Calculated properties

With r2SCAN+rVV10, we obtain for rhombohedral LaAgTeS in R-3m, No. 166 a volumetric mass density of 6.09 g/cm^3.
Calculations on trigonal ZnHfTeO6 in P-31c, No. 163 with DFT-r2SCAN yield a VB1–VB2 splitting of 0.00 eV.
With r2SCAN+rVV10, we obtain for monoclinic La6SbAs2Se3 in C2/m, No. 12 a DOS at E_F with SOC of 0.40 per eV per atom.
Calculations on hexagonal Zr3Rh2IrGa3 in P-62m, No. 189 with DFT-r2SCAN yield a CIELAB lightness L* of 78, a CIELAB a* of -4, a CIELAB b* of 1 and a C*_ab of 4.
Calculations on NiSiTe in Pca21 with DFT-r2SCAN yield an optical reflectivity R at 450 nm of 61 %, an optical reflectivity R at 550 nm of 60 %, an optical reflectivity R at 633 nm of 59 % and an optical reflectivity R at 650 nm of 59 %.
With DFT-r2SCAN, we obtain for orthorhombic Y3Mn2Sn7 in Cmmm, No. 65 a shortest Mn–Sn bond length of 2.56 Å and a shortest Y–Sn bond length of 3.21 Å.
With r2SCAN+rVV10, we obtain for triclinic NaAt·2H2O in P-1, No. 2 a hole DOS mass m_dh of 9.9 m_0, an effective valence band density of states (300 K) of 7.8e+20 cm^-3 and a VB1–VB2 splitting of 0.08 eV.
With DFT-r2SCAN, we obtain for monoclinic Li4CrU3S8 in C2/m, No. 12 a DOS(E_F) of 0.19 per eV per atom.
With DFT-r2SCAN, we obtain for tetragonal SrAu4Cd2 in I4/mmm, No. 139 an Au 5d electron count per atom (filled states) of 9.8, an Au 5d-band center vs. E_F (occupied states) of -4.52 eV, a Cd 4d electron count per atom (filled states) of 10 and a Cd 4d-band center vs. E_F (occupied states) of -9.33 eV.
Calculations on tetragonal tin disulfide in I-42d, No. 122 with r2SCAN+rVV10 yield a Sn 5s electron count per atom (filled states) of 1.2, a centre of gravity of the occupied Sn 5s states with respect to the top of the valence band of -8.07 eV, a Sn 5p electron count per atom (filled states) of 2.0, a S 3p electron count per atom (filled states) of 4.6 and a centre of gravity of the occupied S 3p states with respect to the top of the valence band of -1.90 eV.
Calculations on orthorhombic CuNi3Sn2S8 in Imm2, No. 44 with DFT-r2SCAN yield a m(Cu) of -0.07 μ_B.
With r2SCAN+U, we obtain for orthorhombic LaBiMn2O6 in Pmc21, No. 26 a hole effective mass along the b axis of 1.9 m_0, a hole effective mass along [001] of 2.1 m_0 and a m_h* along a of 2.2 m_0.
With r2SCAN+rVV10, we obtain for tetragonal RbICl4 in I4/mcm, No. 140 a magnitude of the I quadrupole coupling constant of 3041 MHz, a highest nuclear quadrupole resonance frequency of iodine of 912 MHz, a principal component of the electric field gradient at the chlorine site of 23.4 ×10²¹ V/m², an asymmetry parameter of the electric field gradient at Cl of 0.02, a magnitude of the Cl quadrupole coupling constant of 46.3 MHz and a highest nuclear quadrupole resonance frequency of chlorine of 23.1 MHz.
Calculations on monoclinic Li4HfIrO6 in C2, No. 5 with DFT-HSE06 yield a maximum absolute site-projected moment within Ir spheres of 0.52 μ_B.
With DFT-r2SCAN, we obtain for ZrTi2Sb in Cmcm a G of 41.9 GPa, an E of 112 GPa, a Poisson's ratio σ of 0.34, a volumetric mass density of 6.41 g/cm^3, a hydrostatic bulk modulus of 117 GPa and an elastic anisotropy (universal index) of 6.8.
Calculations on orthorhombic Pd3PtCu2 in Cmmm, No. 65 with DFT-r2SCAN yield an average Bader charge of Pd of -0.10 e, an average Bader charge of Pt of -0.33 e and an average Bader charge of Cu of 0.31 e.